Simulation summary

Formula & Case & Functional & Remark & Result \\
\hline
amorphous indium zinc oxide with an atomic In:Zn ratio of 1:3 & Zn atom (bonded to 4 O; to 5 O without the defect; 2.27 Å from the defect) at interstitial H (charge -1; as a hydroxyl; nearest metals Zn at 2.3 Å, Zn at 2.4 Å, Zn at 2.5 Å, Zn at 2.5 Å and Zn at 2.5 Å) & r²SCAN & not checked against measurements; a learned potential made the glass; it may ionize in a larger cell; metals trap two of the electrons, and in HSE06 such forms are almost never as stable as charge +1; without the cell's charged background, about 0.2 eV higher per unit of positive charge; with the core hole its sign may differ & initial-state chemical shift of the Zn 1s binding energy from its mean in the defect-free film 0.47 eV; Zn 1s binding energy shift without final-state effects, relative to the same atom in the absence of the defect 0.39 eV \\
germanium dangling bond back-bonded to three germanium atoms near the interface of GeO$_2$ with Ge(111) & 1.0 Å into the Ge from interface 1, total charge 0, reaction: Ge• + H2 → Ge-H + H & HISS & one path at one site in one model; the released atom ends up bonded, not free; may include a change elsewhere in the stack; not checked against measurements & reverse energy barrier 1.19 eV \\